With r2SCAN, we obtain for an O atom (bonded to 1 In, 1 Ga and 2 Zn; 4.00 Å from the defect) at an O vacancy (charge +2; the missing O was bonded to 2 In and 1 Ga; nearest metals Ga at 1.8 Å, In at 2.0 Å, In at 2.5 Å, In at 3.4 Å and Zn at 3.5 Å) in amorphous oxide with a metal composition of In:Ga:Zn = 3:1:1 (remark: such values missed their lab check; a learned potential made the glass; includes a lasting rearrangement of the glass) a ¹⁷O C_Q of -2.81 MHz and a quadrupolar asymmetry parameter η_Q of 0.41.
With HSE06 on r²SCAN geometries, we obtain for an O atom (bonded to 2 In and 2 Zn; 2.71 Å from the defect) at an O vacancy with one H 3.5 Å away (charge -1; as H on metal; the missing O was bonded to 1 In and 3 Zn; the metals nearest to the vacant site are Zn at 1.5 Å, Zn at 2.0 Å, Zn at 2.1 Å, In at 2.1 Å and In at 3.5 Å) in amorphous In-Zn-O with In:Zn = 1:3 (remark: such values missed their lab check; a learned potential made the glass; it may ionize in a larger cell; metals trap two of the electrons, and in HSE06 such forms are almost never as stable as charge +1) a ¹⁷O C_Q of -1.73 MHz.